Q: What does PBEsol give for Ti3SrBa2O9 in Cm, No. 8 (remark: doubtful)?
A: The hole mass (harmonic mean over directions) is 1.167 m_e.